{"compound": "monoclinic V8Co3Pd9", "space_group": "#8", "method": "DFT-r2SCAN", "remark": "doubtful: it includes the strain energy of another functional's geometry", "mixing energy relative to V2Co3 and V2Pd3 in the Cmcm structure [meV/atom]": -5.105}